Calculated properties

Formula & Symmetry & Theory & Result \\
\hline
tetragonal Y2RhAuC & P4/mmm, #123 & r²SCAN & shear modulus 58.9 GPa; E 152 GPa; Poisson's ratio (μ) 0.29; calculated density 8.50 g/cc; bulk modulus B 119 GPa; universal elastic anisotropy (AU) 1.4 \\
rhombohedral Y3HfFe8 & R3m, #160 & r²SCAN & Hf magnetic moment -0.84 μ_B \\